When the gas-phase reaction of RhCl3 with PH3 giving the oxidative-addition product RhH(PH2)Cl3 is calculated with transition-state theory with Eckart tunneling on ωB97M-V//ωB97X-D3(BJ) (remark: this method missed its lab check on rates; a ground state's spin is unsure; spin-contaminated; a lower saddle may exist; overstated, as the saddle lies below the reactants; may be far slower at low pressure; the pair may be trapped as a complex), the decadic logarithm of the reaction rate constant in cm³ per molecule per second at 100 °C in the high-pressure limit is -12.1, the decadic logarithm of the reaction rate constant in cm³ per molecule per second at 200 °C in the high-pressure limit is -12.3, the decadic logarithm of the reaction rate constant in cm³ per molecule per second at 300 °C in the high-pressure limit is -12.4 and the decadic logarithm of the reaction rate constant in cm³ per molecule per second at 400 °C in the high-pressure limit is -12.5.
We ran transition-state theory with Eckart tunneling on r2SCAN-D4//ωB97X-D3(BJ) on the protolytic elimination of CH3OH from Si(OCH3)4 + CH3SH to form Si(OCH3)3(SCH3) in the gas phase (remark: the same calculation in ωB97M-V missed its lab check on rates) and found that its decadic logarithm of the reaction rate constant in cm³ per molecule per second at 100 °C in the high-pressure limit is -32.1, its decadic logarithm of the reaction rate constant in cm³ per molecule per second at 200 °C in the high-pressure limit is -28.5, its decadic logarithm of the reaction rate constant in cm³ per molecule per second at 300 °C in the high-pressure limit is -26.0 and its decadic logarithm of the reaction rate constant in cm³ per molecule per second at 400 °C in the high-pressure limit is -24.3.